First-principles data

DFT-PBEsol run on clean Si(001)-2×1, band of the symmetric Si-H stretch of SiH3 bonded to Si (one mode per cell) at the reacting site after the step SiH4(g) → SiH3* + H* (at the two atoms of one dimer (bare Si and bare Si)), 2.4 nm² cell (remark: the product may have lower forms) finished: average bond length for the stretching mode = 1.500 angstrom
r2SCAN+rVV10 run on amorphous SiO2 with 4.1 OH per nm², band of the symmetric Si-Cl stretch of Cl bonded to Si (mixed with the skeletal bend at SiH bonded to two Cl and O; one mode per cell) at the reacting site after the step O-H* + SiHCl3 → O-SiHCl2* + HCl, 1.5 nm² cell (remark: one small patch, and a learned potential made the glass; the product may have lower forms) finished: average bond length for the stretching mode = 2.050 angstrom, longitudinal Cartesian force constant between the bonded atoms = 14.3 eV/Å²